formula & space group & functional & result \\
\hline
TaCoAl & Cmmm & MACE-MPA-0 (machine-learned potential) & volume 14 Å³/atom \\
Mg$_{2}$AgSn$_{2}$ & I4$_{1}$/amd & DFT (PBE) & theoretical band gap 0.0 eV \\